DFT results

We ran RPBE//r2SCAN+rVV10 on the surface obtained from clean α-MoO₃(010) by exchanging 5.4 O/nm² for 2 Cl apiece (1.29 nm^2 surface supercell) (remark: a rebuilt layer, which a real surface needn't reach; the slab may be too thin) and found that its vacuum-level shift ΔE_vac from the unmodified surface, with the slab-interior potential as reference is -1.09 eV.
When a Ti atom (in Br2Ti; bonded to 2 Br, and to 4 W of the surface) of reacted TiBr4 (split into Br2Ti (on W) and 2 × Br (on W)) on bare W(110) (coverage 0.88 per nm²) is calculated with r2SCAN+rVV10 (remark: other products may be lower), the bond length d(Ti-Br) is 2.50 Å, the length of the shortest bond from titanium to surface tungsten is 2.64 Å, the maximum Ti–W bond distance to the substrate is 2.98 Å and the height h above the top non-H atom of the adsorbate-free slab is 2.1 Å.
We ran harmonic transition-state theory on RPBE//rev-vdW-DF2 on HCHO* → HCO* + H* on Ru(0001) precovered with 11.8 F/nm² (cell cross-section 1.02 nm^2) (remark: the barrier may be far too high, as the path may not begin at the reactant's lowest pose; any barrier to entering the layer is left out) and found that its log10 of the reactive sticking coefficient at 300 °C, neglecting site blocking by the layer is -10.4.
When a Zn atom (bonded to 4 O; 2.35 Å from the defect) at an O vacancy holding two H (charge +2; as one H on metal and a hydroxyl; the missing O was bonded to 1 In and 3 Zn; nearest metals Zn at 1.9 Å, Zn at 2.0 Å, In at 2.2 Å, Zn at 2.2 Å and Zn at 2.8 Å) in amorphous InZnO_x (In/Zn = 1/2) is calculated with HSE06 on r2SCAN geometries (remark: such values missed their lab check; a learned potential made the glass), the ⁶⁷Zn quadrupole coupling constant (C_Q) is 31.3 MHz.
We ran PBEsol on HSE06 geometries on an O dangling bond (backed by one Si) (charge 0; spin moment 1 μB; 4.2 Å into the amorphous SiO2 from the interface; nearest its centre are O at 0.0 Å, Si at 1.6 Å and Si at 1.6 Å) in a stack of Si(111)–SiO₂ interface (remark: atoms' shifts narrowly missed their lab check; one small model of the interface; atoms move off their sites; the defect has rebonded away from its first site) and found that its initial-state O 1s XPS shift produced by the defect at a single atomic site 2.8 Å from its center is 0.14 eV, its initial-state O 1s XPS shift produced by the defect at a single atomic site 3.3 Å from its center is 0.04 eV, its initial-state Si 2p XPS shift produced by the defect at a single atomic site 3.4 Å from its center is 0.01 eV, its initial-state Si 2p XPS shift produced by the defect at a single atomic site 3.8 Å from its center is -0.01 eV, its initial-state O 1s XPS shift produced by the defect at a single atomic site 3.8 Å from its center is -0.07 eV and its initial-state O 1s XPS shift produced by the defect at a single atomic site 3.9 Å from its center is 0.04 eV.
We ran r2SCAN ΔSCF on HSE06 geometries on an O atom (bonded to 2 Al at 1.73 to 1.75 Å with an angle of 98°; 1.6 Å from the defect's centre; 2.7 Å into the amorphous Al2O3 from the interface) at an O vacancy (charge +2; 1.2 Å into the amorphous Al2O3 from the interface) in a stack of bilayer of a-Al₂O₃ on top of a-InGa₃Zn₂O₈ (remark: atoms' shifts narrowly missed their lab check; one small model of the interface; includes a wider rearrangement of the stack; atoms move off their sites) and found that its O 1s chemical shift from the average binding energy in the bulk-like region of the amorphous Al₂O₃ in the absence of the defect is -0.77 eV.
When a C atom (in C6H14N; bonded to H, N and 2 C; one of 2 alike) of the adsorbed product of the step SiH3* → SiH2* + H* (earlier: SiH3(NiPr2) dissociates at its bond to NiPr2) on clean (100) surface of TiN (adsorbed at an areal density of 0.86/nm²) is calculated with r2SCAN+rVV10 (remark: the product may have lower forms), the bond length d(C-H) is 1.10 Å, the bond length d(C-N) is 1.47 Å, the carbon–carbon bond length is 1.53 Å and the height h above the top non-H atom of the adsorbate-free slab is 3.1 Å.
We ran r2SCAN on the point defect N(O) in o-hafnium oxide (Pca2₁, No. 29) (on O bonded to 3 Hf at 2.10 Å on average, magnetization 1 μB per cell at charge 0 and 0 μB per cell at charge -1, not the lowest-energy form at charge -1) and found that its mass-weighted atomic displacement between the relaxed 0 and -1 charge states is 2.88 amu^½ Å and its maximum displacement of any atom between the q = 0 and q = -1 geometries is 0.13 Å.